{"compound": "Rb3BN2", "space_group": "C2/c, No. 15", "method": "an independent-particle absorption spectrum (r2SCAN+rVV10, shifted to HSE06's gap)", "remark": "by direct transitions alone, 0.97 eV above the indirect gap", "threshold energy hν for an absorption coefficient of 1 per micron [eV]": 3.58}
{"compound": "2H-WS2", "space_group": "P63/mmc, No. 194", "method": "r2SCAN+D4 with independent particles and r2SCAN+D4's gap, where absorption reaches 1 per μm", "remark": "by direct transitions alone, 0.71 eV above the indirect gap", "threshold energy hν for an absorption coefficient of 1 per micron [eV]": 1.89}
{"compound": "thallium gold chloride TlAuCl4", "space_group": "C2/c, No. 15", "system": "gap: HSE06, wavelength: 589, thickness: 500", "method": "r2SCAN+rVV10 with independent particles and HSE06's gap, where absorption reaches 1 per μm", "threshold energy hν for an absorption coefficient of 1 per micron [eV]": 2.60}
{"compound": "In2TiOF4", "space_group": "Pnma, No. 62", "method": "r2SCAN+rVV10 with independent particles and HSE06's gap, where absorption reaches 1 per μm", "remark": "by direct transitions alone, 0.21 eV above the indirect gap", "threshold energy hν for an absorption coefficient of 1 per micron [eV]": 2.62}
{"compound": "Lu6PtCl10", "space_group": "P-1", "method": "r2SCAN+rVV10 with independent particles and HSE06's gap, where absorption reaches 1 per μm", "remark": "by direct transitions alone, 0.20 eV above the indirect gap", "threshold energy hν for an absorption coefficient of 1 per micron [eV]": 1.59}
{"compound": "W3P2Se6F6", "space_group": "P321", "method": "r2SCAN+rVV10 with independent particles and HSE06's gap, where absorption reaches 1 per μm", "threshold energy hν for an absorption coefficient of 1 per micron [eV]": 2.08}
{"compound": "barium titanium tin oxide Ba2TiSnO6", "space_group": "Amm2, No. 38", "method": "an independent-particle absorption spectrum (r2SCAN, shifted to G0W0's gap)", "remark": "by direct transitions alone, 0.53 eV above the indirect gap", "threshold energy hν for an absorption coefficient of 1 per micron [eV]": 4.67}
{"compound": "mercury molybdenum oxide Hg2Mo2O7", "space_group": "P-1, No. 2", "method": "r2SCAN with independent particles and HSE06's gap, where absorption reaches 1 per μm", "remark": "by direct transitions alone, 0.04 eV above the indirect gap", "threshold energy hν for an absorption coefficient of 1 per micron [eV]": 3.29}
{"compound": "AgMoO2(AsO4)", "space_group": "P212121, No. 19", "method": "r2SCAN with independent particles and HSE06's gap, where absorption reaches 1 per μm", "threshold energy hν for an absorption coefficient of 1 per micron [eV]": 3.06}
{"compound": "SbSI", "space_group": "C2/m, No. 12", "system": "gap: own, wavelength: 589, thickness: 500", "method": "r2SCAN+D4 with independent particles and r2SCAN+D4's gap, where absorption reaches 1 per μm", "remark": "by direct transitions alone, 0.22 eV above the indirect gap", "threshold energy hν for an absorption coefficient of 1 per micron [eV]": 1.88}
{"compound": "K2PoI6", "space_group": "Fm-3m, No. 225", "method": "r2SCAN+rVV10 with independent particles and r2SCAN+rVV10's gap, where absorption reaches 1 per μm", "remark": "by direct transitions alone, 0.38 eV above the indirect gap", "threshold energy hν for an absorption coefficient of 1 per micron [eV]": 2.00}
{"compound": "Na3AlP2", "space_group": "Ibam", "method": "r2SCAN+rVV10 with independent particles and r2SCAN+rVV10's gap, where absorption reaches 1 per μm", "remark": "by direct transitions alone, 0.42 eV above the indirect gap", "threshold energy hν for an absorption coefficient of 1 per micron [eV]": 2.27}
{"compound": "gamma-InSe", "space_group": "R3m", "method": "r2SCAN+rVV10 with independent particles and r2SCAN+rVV10's gap, where absorption reaches 1 per μm", "threshold energy hν for an absorption coefficient of 1 per micron [eV]": 1.03}
{"compound": "NaGeNS", "space_group": "Pmn21", "method": "r2SCAN+rVV10 with independent particles and HSE06's gap, where absorption reaches 1 per μm", "remark": "by direct transitions alone, 0.21 eV above the indirect gap", "threshold energy hν for an absorption coefficient of 1 per micron [eV]": 1.82}
{"compound": "Sr3Sn2GeTe6", "space_group": "Pm", "system": "gap: HSE06, wavelength: 589, thickness: 500", "method": "r2SCAN with independent particles and HSE06's gap, where absorption reaches 1 per μm", "threshold energy hν for an absorption coefficient of 1 per micron [eV]": 1.12}
{"compound": "KTiPSe5", "space_group": "C2/m", "method": "r2SCAN+rVV10 with independent particles and HSE06's gap, where absorption reaches 1 per μm", "remark": "by direct transitions alone, 0.14 eV above the indirect gap", "threshold energy hν for an absorption coefficient of 1 per micron [eV]": 1.78}